First-principles data

- fluorinated monoclinic HfO2(001), with 7.6 bridging F per nm², C atom (in C4F5; bonded to 2 C, and to O of the surface) of reacted hexafluorobutadiene (split into C4F5 (on Hf and O) and F (on Hf)), coverage 0.95 per nm²: PBEsol ΔSCF on r2SCAN+rVV10 geometries (remark: its lab check passed, but had no case like this; one of several forms of this termination; the surface is metastable, as it has a lower form; other products may be lower) C 1s core-level binding energy (CLBE, from the surface's pre-adsorption vacuum level, aligned to one measured peak) 292.67 eV
- bare zinc-blende ZnS(110), C atom (bonded to 2 H, O and C) of intact adsorbed EtOH, coverage 0.82 per nm²: r2SCAN ΔSCF on r2SCAN+rVV10 geometries (remark: its lab check passed, but had no case like this) C 1s core-level binding energy (CLBE, from the surface's pre-adsorption vacuum level, aligned to one measured peak) 292.03 eV
- bare Cu(111), C atom (bonded to 3 H and Si) of intact adsorbed SiMe(OMe)3, coverage 1.14 per nm²: RPBE ΔSCF on r2SCAN+rVV10 geometries (remark: its lab check passed, but had no case like this; the hole is probably overscreened in this small cell) BE(C 1s) relative to the Fermi edge with single-line experimental calibration 285.24 eV
- a-SiO$_2$ (4.1 Si-CH$_3$/nm²), C atom (bonded to 2 H, O and C; one of 4 alike) of intact adsorbed Hf(OEt)4, surface concentration Γ = 0.34 nm⁻²: r2SCAN ΔSCF on r2SCAN+rVV10 geometries (remark: its lab check passed, but had no case like this; one small patch, and a learned potential made the glass) C 1s core-level binding energy (CLBE, from the surface's pre-adsorption vacuum level, aligned to one measured peak) 290.92 eV